Within r2SCAN+rVV10 shifted to the HSE06 gap, triclinic C₆H₁₃N₃O₂S [P1̄] is found to have a long-wavelength refractive index of 1.66, an ε_inf of 2.76, a refractive index n (λ = 589 nm) of 1.69, a long-wavelength birefringence of 0.211, a Δn(589 nm) of 0.229 and an Abbe number (ν_d) of 41.
Within r2SCAN shifted to the HSE06 gap, trigonal ZnSnTeO₆ [P3̄1c] is found to have a long-wavelength refractive index of 2.00, an ε_inf of 4.02, a refractive index n (λ = 589 nm) of 2.06, a long-wavelength birefringence of 0.046, a Δn(589 nm) of 0.037 and a threshold energy for direct absorption of 1 per micrometer of 2.90 eV.
Within r2SCAN shifted to the HSE06 gap, orthorhombic PdIr₂S₄ [Pnma] is found to have a long-wavelength refractive index of 3.75, an ε_inf of 14.1, a refractive index n (λ = 589 nm) of 4.43, a long-wavelength birefringence of 0.417, a Δn(589 nm) of 0.319 and a threshold energy for direct absorption of 1 per micrometer of 1.47 eV.
C6H20Br2N2O2 [P-1] was studied in r2SCAN+rVV10 shifted to the HSE06 gap, where its long-wavelength refractive index equals 1.64, its ε_inf equals 2.70, its refractive index n (λ = 589 nm) equals 1.66, its long-wavelength birefringence equals 0.034, its Δn(589 nm) equals 0.036 and its Abbe number (ν_d) equals 49.
La2CoGeO6 [P21/c] was studied in r2SCAN+U shifted to the HSE06 gap, where its long-wavelength refractive index equals 2.07, its ε_inf equals 4.30, its refractive index n (λ = 589 nm) equals 2.11, its long-wavelength birefringence equals 0.024, its Δn(589 nm) equals 0.026 and its Abbe number (ν_d) equals 40.
In experiments on Bi2S3 (orthorhombic, Pnma), the electronic permittivity is 10.9. Within r2SCAN+rVV10 shifted to the HSE06 gap, Bi2S3 [C2/m] is found to have a long-wavelength refractive index of 3.47, an ε_inf of 12.0, a refractive index n (λ = 589 nm) of 4.32, a long-wavelength birefringence of 0.132, a Δn(589 nm) of 0.236 and a threshold energy for direct absorption of 1 per micrometer of 1.81 eV.
monoclinic C₁₃H₈Br₃CuN₂O [Pc] was studied in r2SCAN+rVV10 shifted to the HSE06 gap, where its long-wavelength refractive index equals 1.97, its ε_inf equals 3.87, its refractive index n (λ = 589 nm) equals 2.08, its long-wavelength birefringence equals 0.376, its Δn(589 nm) equals 0.489 and its threshold energy for direct absorption of 1 per micrometer equals 2.62 eV.
Within r2SCAN+rVV10 shifted to the HSE06 gap, orthorhombic ZnMoPoO₆ [P2₁2₁2] is found to have a long-wavelength refractive index of 2.21, an ε_inf of 4.89, a refractive index n (λ = 589 nm) of 2.28, a long-wavelength birefringence of 0.137, a Δn(589 nm) of 0.158 and an Abbe number (ν_d) of 24.